DFT results

Crystal	Space group	System	Theory	Remark	Result
α-cristobalite SiO2(101) slab bearing 4.9 single silanols (≡Si-OH) per square nanometer of surface	-	band of the bend of CH bonded to two C and Hf (mixed with the C-C stretch of CH bonded to two C and Hf; the 2nd highest in wavenumber of 5 such; 4 modes per cell) at the reacting site after the step O-H* + Hf(MeCp)2Me(OMe) → O-Hf(MeCp)2(OMe)* + CH4, 1.6 nm² cell	PBEsol	such values missed their lab check in r2SCAN+rVV10; another conformer than in r2SCAN+rVV10; the product may have lower forms	intensity-weighted ⟨ν̃_harm⟩ 1035 cm-1
reaction Ru(tmm)(CO)3* → Ru(tmm)(CO)2* + CO* on Ru(10-15) precovered with 11.8 H per nm²	-	1.69 nm² cell, tmm: trimethylenemethane	rev-vdW-DF2	this method missed its lab check on clean surfaces' barriers; the clean surface's value is doubtful	E_TS(covered) − E_TS(clean), both relative to the gas phase 1.18 eV
near-interface Si vacancy with added H at Si2N2O on Si(001)	-	3.5 Å into the Si from interface 1	HSE06	one site in one model; a broken-symmetry spin state; not checked against measurements	E_bind (E_F at Si VBM, relative to interstitial H at 8.4 Å depth in Si, positive = bound) 1.82 eV; binding energy relative to interstitial H at a depth of 8.4 Å in the Si (positive if bound) with the Fermi level at Si midgap 2.38 eV
amorphous 2:1:2 indium-gallium-zinc oxide	-	O atom (bonded to 2 In and 1 Ga; 2.76 Å from the defect) at an O vacancy with one H 2.9 Å away (charge -1; as H on metal; the missing O was bonded to 2 Ga and 1 Zn; the metals nearest to the vacant site are In at 2.1 Å, In at 2.1 Å, Zn at 2.2 Å, Zn at 3.3 Å and Ga at 3.4 Å)	LAK on r2SCAN geometries	such values missed their lab check; a learned potential made the glass; it may ionize in a larger cell; metals trap two of the electrons, and in HSE06 such forms are almost never as stable as charge +1; includes a lasting rearrangement of the glass	¹⁷O C_Q 5.50 MHz
amorphous HfO2 (6.7 OH per nm²) after substitution of Cl for OH at 5.0 per nm²	-	recoil ejection of HfCl from the surface, kick along the outward normal to the group HfCl as a whole, which has 3 Hf-O and 2 Hf-Cl bonds to the surface and whose Hf lies 2.36 Å below the highest atom, 1.19 nm² cell at 0 K, one trajectory after a recoil of 13.25 eV, the departing fragment being the kicked atoms with any ligands that hung on them, less any that have broken away	r2SCAN molecular dynamics	may be off, as the trajectory didn't conserve energy well; a learned potential made the glass	surface-ward force on the departing fragment at 200.73 fs 2.60 eV/Å; surface-ward force on the departing fragment at 265.23 fs 0.18 eV/Å
tantalum carbide Ta2C	P-3m1, No. 164	palladium atom occupying a carbon lattice site	r2SCAN	not checked against measurements	defect formation energy of dissolved Pd, carbon chemical potential from diamond, Pd from its bulk 7.13 eV
unmodified nickel (111)	-	ordered monolayer of the amine C18H39N (R-NH2 → RNH2*, R = octadecyl), 3.85 molecules per nm², 1 per cell	rev-vdW-DF2	this kind of calculation missed its lab check	height of the monolayer's topmost atom above that of the uncoated surface, excluding hydrogen atoms 17.5 angstrom
bare RuAl(110)	-	ordered monolayer of the phosphonic acid C8H19O3P (R-PO(OH)2 → RPO3* + H2, R = octyl), 3.99 molecules per nm², 1 per cell	r2SCAN+rVV10 on rev-vdW-DF2 geometries	not checked against measurements; r2SCAN+rVV10's magnetism here may be an artefact	ΔE_rxn per molecule (vs uncoated surface + gas, negative if favourable) -2.43 eV; φ (uncoated substrate) 4.81 eV
clean anatase TiO2(101)	-	I atom (bonded to Ti of the surface) of reacted SiH2I2 (split into H2ISi (on O and Ti) and I (on Ti)), coverage 0.86 per nm²	r2SCAN on r2SCAN+rVV10 geometries	other products may be lower	ground-state Bader charge of I -0.47 e; Bader charge of I with the core hole (hole charge included) 0.13 e; ΔN_Bader of the adsorbate (core-hole state minus ground state, overestimates charge transfer) 0.36
amorphous InGaZnO4 (cooled at 3 K/ps)	-	O atom (bonded to 1 In, 1 Ga and 1 Zn; 2.68 Å from the defect) at interstitial H (charge +1; as a hydroxyl; nearest metals Ga at 2.2 Å, Zn at 2.4 Å, Zn at 2.4 Å, Zn at 2.5 Å and In at 2.7 Å)	HSE06 on r2SCAN geometries	such values missed their lab check; a learned potential made the glass	¹⁷O C_Q 4.97 MHz
the aqueous equilibrium [WO4]²⁻ + C9H7NO ⇌ [WO3(C9H6NO)(OH)]²⁻	-	ligand, in any protonation state: 8-hydroxyquinolinate	ωB97M-V/C-PCM//B3LYP-D4 with no outer waters	not checked against measurements, and ωB97M-V/SMD's mean absolute error on binding constants is 9.3 log units	log K at 25 °C -1.6
indium gallium oxide (amorphous, 1 In per 5 Ga)	-	Ga atom (bonded to 4 O and 1 H; to 4 O without the defect; 1.72 Å from the defect) at interstitial H (charge -1; as H on metal; nearest metals Ga at 1.6 Å, Ga at 1.7 Å, Ga at 2.7 Å, Ga at 3.1 Å and Ga at 3.1 Å)	HSE06 on r2SCAN geometries	such values missed their lab check; a learned potential made the glass; usually not the lowest form at this charge	C_Q (e²qQ/h) of ⁷¹Ga -5.9 MHz